Simulation summary

BeHgMg2S4 [R3m] | r2SCAN | m$_{e}$*: 0.26 m_e
orthorhombic YNiC$_{2}$ [#38] | vdW-DF-C09 | volume: 12 A^3/atom
Ca2Ag3 [Immm] | r2SCAN | volume: 24 A^3/atom
Mg2CdZnS4 [R3m] | HSE06 | theoretical direct gap E$_{g}$,dir: 2.333 eV
HfZr3C4 [Pm-3m] | WC | theoretical energy band gap: 0.0 eV
orthorhombic TaPdIn [#63] | HSE06 (remark: doubtful: it includes the strain energy of another functional's geometry) | formation energy from the elements: -0.3 eV/atom
monoclinic GeSi$_{7}$ [#8] | LC-ωPBE | theoretical energy band gap: 5.3 eV
tetragonal HgInAt$_{4}$ [#82] | HSE06 | theoretical energy band gap: 0.0 eV